Computed values

| Crystal | Space group | Method | Remark | net magnetization [μB/atom] |
|---|---|---|---|---|
| Ti₂GeC MAX phase | - | DFT-PBEsol | - | 0.00 |
| thorium dichloride | R-3m | rev-vdW-DF2 | - | 0.00 |
| antimony telluroiodide | F-43m | r²SCAN+rVV10 | - | 0.00 |
| thorium copper silicide (ThCuSi) | P6₃/mmc | DFT-r2SCAN | - | 0.16 |
| Sc₃Re₂Ga₃ intermetallic | P6₃/mcm | DFT-PBE | - | 0.00 |
| potassium thallium zirconium telluride (KTlZr₂Te₄) | R-3m | DFT-r2SCAN | the magnetic order is undecided | 0.19 |
| Yb₂RhAg₃ intermetallic | R-3m | DFT-r2SCAN | - | 0.00 |
| TiRh2Be | Fm-3m | DFT-r2SCAN | - | 0.00 |
| PbYCuSe₂S | Cmcm | DFT-r2SCAN | - | 0.00 |
| magnesium platinum iodide (MgPtI₆) | R-3 | optB86b-vdW | - | 0.00 |
| SnI₂O₆F₂ | P2₁ | r²SCAN+rVV10 | - | 0.00 |
| potassium molybdenum selenide (K₂MoSe₄) | P2₁/m | r²SCAN+rVV10 | - | 0.00 |
| YbGaSi | P-6m2 | DFT-r2SCAN | - | 0.00 |
| copper palladium tantalum telluride (Cu₃PdTaTe₄) | P-43m | r²SCAN+rVV10 | - | 0.00 |
| palladium gold thallium selenide (Pd₃AuTl₂Se) | P4/nmm | r²SCAN+rVV10 | - | 0.00 |
| Na₆HSe₂F | Fm-3m | r²SCAN+rVV10 | - | 0.00 |
| lanthanum molybdenum nitride (LaMoN₃) | R3c | DFT-r2SCAN | - | 0.00 |
| rhodium indium carbide (Rh₃InC) | Pm-3m | DFT-r2SCAN | - | 0.00 |
| MgIr2Zn | Fm-3m | DFT-PBEsol | - | 0.00 |
| Na₂AuPb intermetallic | F-43m | DFT-r2SCAN | - | 0.00 |
| sodium indium aluminum fluoride (NaIn₂AlF₆) | Fm-3m | DFT-HSE06 | - | 0.00 |
| La2YbTh2 | R-3m | DFT-r2SCAN | the magnetic order is undecided | 0.09 |
| YZn₃ intermetallic | Pnma | r²SCAN+rVV10 | - | 0.00 |
| CsHBr₄ | C2/m | DFT-r2SCAN | - | 0.00 |